Calculated properties

Crystal & Space group & Theory & Enthalpy of formation [eV atom⁻¹] \\
\hline
Mg2Ge2As3P & C2 & r2SCAN & -0.37 \\
Tb$_5$Pd$_2$Bi & I4/mcm & r2SCAN & -0.78 \\
Ag$_3$Hg$_2$In$_3$Te$_8$ & P-4 & r²SCAN+rVV10 & -0.28 \\
Cu$_8$Zn$_2$Si & C2/m & r2SCAN & -0.07 \\
SrGaAsO & P6$_3$mc & r2SCAN & -1.80 \\
LaPd$_4$P$_2$ & P4$_2$/mnm & r2SCAN & -0.89 \\
Nb$_8$Rh$_{23}$Al & P4/mmm & r2SCAN & -0.59 \\
BeCdSi$_2$P$_4$ & I-4 & HSE06 & -0.31 \\